Computed values

Q: What does DFT (r2SCAN) give for Pb<sub>2</sub>MnPaS<sub>5</sub> [Cmc2<sub>1</sub>]?
A: The 6s orbital population per Pb atom (occupied states) is 1.9, the centroid of the occupied Pb 6s PDOS (E<sub>VBM</sub> = 0) is -8.45 eV, the 6p orbital population per Pb atom (occupied states) is 1.4, the 3d orbital population per Mn atom (occupied states) is 5.3, the centroid of the occupied Mn 3d PDOS (E<sub>VBM</sub> = 0) is -3.75 eV and the 6d orbital population per Pa atom (occupied states) is 2.4.

Task: estimate the DFT (r2SCAN) result for the 155Gd Mössbauer spectrum of GdMn4Al8 [I4/mmm].
Answer: δ(Gd) relative to the SmPd<sub>3</sub> source 0.47 mm/s, Mössbauer quadrupole coupling of gadolinium 4.25 mm/s, EFG tensor eigenvalue V<sub>zz</sub> for Gd 9.66 ×10²¹ V/m² and asymmetry parameter η of the Gd EFG tensor 0.00

Q: What does DFT (r2SCAN) give for Sc4CuZnAl2 [R-3m]?
A: The ε<sub>2</sub>^inter(0.5 eV) is 50, the ε<sub>2</sub>^inter(0.75 eV) is 10, the ε<sub>2</sub>^inter(1 eV) is 9.2, the ε<sub>2</sub>^inter(1.25 eV) is 18, the ε<sub>2</sub>^inter(1.5 eV) is 29 and the ε<sub>2</sub>^inter(2 eV) is 20.

Q: What does r²SCAN+U give for Co<sub>2</sub>(SO<sub>4</sub>)<sub>3</sub> [Pbcn]?
A: The total magnetic moment per atom is 0.00 μB per atom.